With r²SCAN, we obtain for a Ga atom (bonded to 4 O; 2.42 Å from the defect) at interstitial H (charge -1; as a hydroxyl; nearest metals Zn at 2.1 Å, Ga at 2.4 Å, In at 2.5 Å, Zn at 2.6 Å and Zn at 2.7 Å) in amorphous InGaZnO4 (remark: not checked against measurements; a learned potential made the glass; metals trap two of the electrons, and in HSE06 such forms are almost never as stable as charge +1; includes a lasting rearrangement of the glass; without the cell's charged background, about 0.2 eV higher per unit of positive charge; with the core hole its sign may differ) an initial-state Ga 1s binding-energy shift (relative to its element's mean in the defect-free film) of 0.21 eV and an initial-state Ga 1s binding-energy shift (relative to the same atom without the defect) of 0.26 eV.